DFT results

formula & system & functional & remark & result \\
\hline
gaseous IrI4 & name: iridium tetraiodide & r²SCAN-D4//ωB97X-D3(BJ) & not checked against measurements; a ground state's spin is unsure; probably a little low, as the bonds to iodine come out too short & anion vertical detachment energy 3.75 eV \\
gaseous CuCp(C2H4) & name: (cyclopentadienyl)(ethylene)copper & r²SCAN-D4//ωB97X-D3(BJ) & not checked against measurements; the ion is at best metastable & vertical detachment energy of the rearranged anion 0.71 eV \\
gaseous CHF2Br & name: bromodifluoromethane & ωB97M-V//ωB97X-D3(BJ) & not checked against measurements; spin-contaminated; not a one-electron transition, so may not be a spectrum's first strong band & vertical detachment energy (VDE) of the anion as a loosely bound fragment complex 3.72 eV \\
gaseous Ti(OtBu) & name: (tert-butoxo)titanium & B2GP-PLYP-D3(BJ)//ωB97X-D3(BJ) & not checked against measurements & anion vertical detachment energy 0.78 eV \\